Calculated properties

When the (110) surface plane of HfTiNbN₃ (hafnium titanium niobium nitride) (I4mm, no. 107) (8.7 Å slab) is calculated with PBEsol, the density of states N(E) averaged over approximately E_F ± 0.2 eV is 0.418 states/eV per atom.

When the (0001) surface plane of Sc-Au compound ScAu₃ (P6₃/mmc, no. 194) (7.2 Å slab) is calculated with r2SCAN (remark: doubtful), the density of states N(E) averaged over approximately E_F ± 0.2 eV is 0.583 states/eV per atom.

We ran PBE on the (0001) hexagonal close-packed Zn surface (12.3 Å slab) and found that its density of states N(E) averaged over approximately E_F ± 0.2 eV is 0.168 states/eV per atom.

When the (100) surface plane of Na-Pd compound NaPd₃ (I4/mmm, no. 139) (3.9 Å slab) is calculated with PBEsol, the density of states N(E) averaged over approximately E_F ± 0.2 eV is 1.043 states/eV per atom.

We ran PW91 on a (10-10) surface slab of Au-Cu-Sn compound AuCuSn₂ (thickness ~8 Å, Sb replacing the outermost Sn atoms) and found that its density of states N(E) averaged over approximately E_F ± 0.2 eV is 0.390 states/eV per atom.

When the (101) surface plane of BaMn₂P₂ (barium manganese phosphide) (I4/mmm, no. 139) (7.2 Å slab) is calculated with PBEsol, the density of states N(E) averaged over approximately E_F ± 0.2 eV is 0.786 states/eV per atom, the spin polarization near the Fermi level is -51.77 % and the highest spin magnetic moment among all atomic sites is 2.551 Bohr magnetons.

We ran optB88-vdW on a free-standing 2D crystal of HfSeTe (P3m1, no. 156) (1L) and found that its density of states N(E) averaged over approximately E_F ± 0.2 eV is 0.210 states/eV per atom.

When the (11-20) surface plane of LiGaGe (lithium gallium germanide) (P6₃mc, no. 186) (8.4 Å slab) is calculated with PBEsol (remark: doubtful), the density of states N(E) averaged over approximately E_F ± 0.2 eV is 0.106 states/eV per atom.

When TaWS₄ (tantalum tungsten sulfide) (Cm, no. 8) is calculated with rev-vdW-DF2, the density of states N(E) averaged over approximately E_F ± 0.2 eV is 0.413 states/eV per atom.

When the (110) Pt2Mo-type MoNi₂ surface (4.2 Å slab) is calculated with PBEsol, the density of states N(E) averaged over approximately E_F ± 0.2 eV is 0.984 states/eV per atom.

We ran PBE+rVV10L on the (010) surface of Ta2NbC3 (Immm) (9.0 Å film) and found that its density of states N(E) averaged over approximately E_F ± 0.2 eV is 0.298 states/eV per atom.

We ran optB88-vdW on a (0001) surface slab of Zr-Al compound Zr₃Al (thickness ~10 Å, Nb replacing the outermost Zr atoms) and found that its density of states N(E) averaged over approximately E_F ± 0.2 eV is 1.123 states/eV per atom.